DFT results

Q: What does r²SCAN give for a (201)-oriented S3 Sc4 surface in Cmmm, no. 65 (S3 Sc4 termination above S3 Sc4)?
A: The surface energy σ is 0.72 J/m2.

Q: What does r²SCAN give for a (100)-oriented Cu2 Ir1 O5 surface in C2/c, no. 15 (O termination above Cu)?
A: The surface energy σ is 0.76 J/m2.

Task: estimate the r2SCAN+U result for a (101̄)-oriented Co1 O10 P2 Ti2 surface in P2₁/c, no. 14 (O termination above O, O, half a layer of P, O, O and Ti).
Answer: surface energy σ 1.25 J/m2

Task: estimate the r2SCAN+rVV10 result for the (101) surface of La4AsS3 in I4/mmm (ending in half a plane of LaS over LaS and LaAs).
Answer: surface energy σ 1.13 J/m2

Q: What does r²SCAN give for a (213̄0)-oriented 10H-ZnS surface (Zn₃S₃ termination above Zn₄S₄)?
A: The surface energy σ is 0.65 J/m2.

Q: What does r²SCAN give for a (102)-oriented Au1 In1 Y2 surface in P4/mmm, no. 123 (Y termination above AuIn)?
A: The surface energy σ is 0.98 J/m2.

Q: What does r²SCAN give for a (0001)-oriented Co2 Ga1 Ge2 surface in P3̄m1, no. 164 (Ge termination above Co)?
A: The surface energy σ is 1.17 J/m2.

Task: estimate the r2SCAN+rVV10 result for a (101̄4)-oriented Se2 Sm1 Tl1 surface in R3̄m, no. 166 (Se termination above TlSm).
Answer: surface energy σ 0.50 J/m2